First-principles data

When SiGe (P63/mmc) is calculated with DFT (r2SCAN), the electronic DOS in a window of about ±0.2 eV centered on the Fermi energy is 0.337 states/eV per atom and the relative energy vs. the P3m1 polymorph is 443.8 meV/atom.
We ran LAK on bcc tantalum metal and found that its electronic DOS in a window of about ±0.2 eV centered on the Fermi energy is 1.248 states/eV per atom and its average vF is 5.839 10⁵ m/s.
When ordered Zr0.25Ti0.75Si0.75Ge0.25 (Pm) (ε_biax = +0.75% in the (010) plane) is calculated with DFT (PBE), the electronic DOS in a window of about ±0.2 eV centered on the Fermi energy is 0.310 states/eV per atom, the strain energy per atom is 1.467 meV/atom and the mean in-plane stress σ∥ (positive = tensile) is 1.826 GPa.
We ran DFT (r2SCAN) on Sr2TiTaO6 (P4/mmm) and found that its electronic DOS in a window of about ±0.2 eV centered on the Fermi energy is 0.210 states/eV per atom.
When Ru3Pb2Se2 (R-3m) is calculated with DFT (r2SCAN), the electronic DOS in a window of about ±0.2 eV centered on the Fermi energy is 0.525 states/eV per atom, the spin polarisation near the Fermi level is -39.42 % and the largest atomic spin magnetic moment is 0.639 μ_B.
When Ba2ZnGeO5 (Pmm2) is calculated with DFT (r2SCAN), the electronic DOS in a window of about ±0.2 eV centered on the Fermi energy is 0.099 states/eV per atom.
When bct Sn (I4/mmm) (-2.4% biaxial strain in the (110) plane) is calculated with DFT (r2SCAN), the electronic DOS in a window of about ±0.2 eV centered on the Fermi energy is 0.510 states/eV per atom, the average vF is 15.96 10⁵ m/s and the mean in-plane stress σ∥ (positive = tensile) is -1.070 GPa.
When CsCl-type lithium auride (ε_biax = +3% in the (111) plane) is calculated with DFT (PBEsol), the electronic DOS in a window of about ±0.2 eV centered on the Fermi energy is 0.233 states/eV per atom, the average vF is 11.18 10⁵ m/s, the strain energy per atom is 11.65 meV/atom and the mean in-plane stress σ∥ (positive = tensile) is 4.068 GPa.
When Ga2NP (P-3m1) (with the lattice vectors of Al2NP) is calculated with vdW-DF-cx, the electronic DOS in a window of about ±0.2 eV centered on the Fermi energy is 0.286 states/eV per atom and the average vF is 10.31 10⁵ m/s.
When umangite (Cu3Se2) is calculated with DFT (LDA), the electronic DOS in a window of about ±0.2 eV centered on the Fermi energy is 0.800 states/eV per atom.
When MnFe (Pm-3m) is calculated with DFT (LDA), the electronic DOS in a window of about ±0.2 eV centered on the Fermi energy is 1.179 states/eV per atom, the average vF is 3.020 10⁵ m/s, the spin polarisation near the Fermi level is 51.90 % and the largest atomic spin magnetic moment is 1.565 μ_B.
When MnFeNi6 (P4/mmm) (ε_biax = +1% in the (001) plane) is calculated with DFT (PBE), the electronic DOS in a window of about ±0.2 eV centered on the Fermi energy is 0.722 states/eV per atom, the spin polarisation near the Fermi level is -43.13 %, the largest atomic spin magnetic moment is 3.381 μ_B, the strain energy per atom is 1.494 meV/atom and the mean in-plane stress σ∥ (positive = tensile) is 2.236 GPa.